{"compound": "GaY2H9", "space_group": "P-3m1", "method": "DFT-PBE", "formation energy [eV atom⁻¹]": -0.05}